Within r²SCAN, hexagonal In<sub>4</sub>O<sub>4</sub>SeS (P-6m2) (-1% (0001) biaxial strain) is found to have an a-axis length of 3.633 Å, a cell parameter along the c axis of 13.30 Å, a calculated density of 6.929 g cm⁻³, a mean distance to the closest neighbouring atom of 2.305 Å, a shortest In–neighbor distance in the first coordination shell of 2.176 Å and a longest center-to-vertex distance in the In coordination polyhedron of 2.302 Å.
Within GGA-PBEsol, tetragonal HfSi<sub>4</sub>C<sub>5</sub> (I-4) is found to have a single-crystal elastic constant C13 of 151.5 GPa, a single-crystal elastic constant C33 of 316.2 GPa, a single-crystal elastic constant C44 of 132.8 GPa, a Poisson's ratio ν<sub>H</sub> in the Hill approximation of 0.277, a polycrystalline longitudinal sound velocity of 8.156 km/s and a S-wave velocity of the polycrystalline material of 4.528 km/s.
SrMnCO2 (Pmmm) was studied in r²SCAN (remark: doubtful: it includes the strain energy of another functional's geometry), where its ΔH<sub>f</sub> equals -1.22 eV per atom.
A nanosheet of PtTe<sub>2</sub> (platinum ditelluride) was studied in GGA-PBEsol, where its calculated smallest direct gap equals 1.060 eV.
Within GGA-PBE, tetragonal Fe<sub>4</sub>CrAs<sub>2</sub> (P4<sub>2</sub>/mnm) is found to have a total magnetic moment per atom of 1.40 μB per atom.
Within r²SCAN, Ta3Si5C8 (P-4) is found to have a density of states N(E) averaged over approximately E<sub>F</sub> ± 0.4 eV of 0.347 states/eV per atom.
Within SCAN, rhombohedral NiPt<sub>3</sub>Hf<sub>4</sub>Ge<sub>4</sub> (R3m) is found to have an effective mass of electrons of 1.15 mₑ.
Within SCAN, ZrSnS4 (C2/m) (remark: doubtful: it includes the strain energy of another functional's geometry) is found to have a ΔH<sub>f</sub> of -1.06 eV per atom.
tetragonal ordered Hf<sub>0.5</sub>Zr<sub>0.5</sub>O<sub>2</sub> (P-4m2) was studied in DFT-LDA, where its lowest q = 0 optical phonon frequency ν<sub>opt</sub> (minus sign if imaginary) equals 111.7 cm⁻¹.
Within r²SCAN, BaSnS2 (P21/c) (+2% uniaxial strain along [010]) is found to have a m<sub>h</sub>* (harmonic average over directions) of 0.494 mₑ, a ΔE vs. the undeformed cell of 1.441 meV atom⁻¹ and an axial stress under uniaxial loading (tensile positive) of 0.754 GPa.
Within MACE-MPA-0 (machine-learned potential), cubic perovskite potassium niobium oxide (under uniaxial strain of -2.4% in the [111] direction) is found to have a ΔE vs. the undeformed cell of 5.265 meV atom⁻¹ and an axial stress under uniaxial loading (tensile positive) of -5.237 GPa.
Within GGA-PBE, trigonal Cd<sub>5</sub>MgS<sub>3</sub>Se<sub>3</sub> (P3m1) is found to have an a-axis length of 4.270 Å, a cell parameter along the c axis of 20.84 Å, a calculated density of 4.639 g cm⁻³, a mean distance to the closest neighbouring atom of 2.574 Å, a shortest S–neighbor distance in the first coordination shell of 2.465 Å and a longest center-to-vertex distance in the S coordination polyhedron of 2.593 Å.
orthorhombic Al<sub>2</sub>Ga<sub>4</sub>P<sub>3</sub>Sb<sub>3</sub> (Pmm2) was studied in MACE-MPA-0+D3(BJ) (machine-learned potential), where its S-wave velocity of the polycrystalline material equals 2.731 km/s and its θ<sub>D</sub>^el equals 314.5 K.
Within r²SCAN, orthorhombic ordered In<sub>0.75</sub>Ga<sub>0.25</sub>As (Pmmm) (at 3 GPa) is found to have a density of states N(E) averaged over approximately E<sub>F</sub> ± 0.2 eV of 0.377 states/eV per atom.
Within GGA-PBEsol, tetragonal GeBi<sub>2</sub>Te<sub>4</sub> (I-4m2) is found to have a ΔH<sub>f</sub> of -0.05 eV per atom. When GeBi2Te4 (R-3m) is measured, the formation enthalpy is -114 kJ/mol.
Within PET-OMAD-S (machine-learned potential), rhombohedral ordered In<sub>0.5</sub>Al<sub>0.5</sub>Te (R-3m) is found to have a volume per atom of 26.9 Å³/atom.